r2SCAN predicts that Cu₂Ga₂Hf₂NiPd (space group #115) has a Cu 3d PDOS per atom integrated over occupied states of 9.7, a mean energy of the filled copper 3d states measured from the Fermi level of -3.61 eV, a Ga 4s PDOS per atom integrated over occupied states of 1.1, a mean energy of the filled gallium 4s states measured from the Fermi level of -7.37 eV, a Ga 4p PDOS per atom integrated over occupied states of 2.7 and a mean energy of the filled gallium 4p states measured from the Fermi level of -3.38 eV.